## Sr4PbTe5 (R-3m)
r2SCAN+rVV10 results
formation energy: -1.7 eV per atom

## ordered BeTe0.25Se0.75 (R3m), temperature: 300, grain: 20
Boltzmann equation in PET-MAD, on a structure that the potential relaxed and DFT didn't results
share of the lattice thermal conductivity that is tunnelling between modes at 300 K by the Boltzmann equation in a learned potential: 0.20 %
share of the heat-carrying phonons' scattering that is by four-phonon collisions at 300 K by the Boltzmann equation in a learned potential: 7.0 %
free path beyond which half of the heat is carried at 300 K by the Boltzmann equation in a learned potential: 107.1 nm
lattice thermal conductivity along a at 300 K by the Boltzmann equation in a learned potential: 54.03 W/(m K)
lattice thermal conductivity along b at 300 K by the Boltzmann equation in a learned potential: 54.03 W/(m K)
lattice thermal conductivity along c at 300 K by the Boltzmann equation in a learned potential: 30.71 W/(m K)